Calculated properties

WMo7 [P2/m] by PET-OMat-S (machine-learned potential) → bulk modulus 253 GPa
CuAl3 [Cmmm] by MACE-MPA-0 (machine-learned potential) → bulk modulus 94 GPa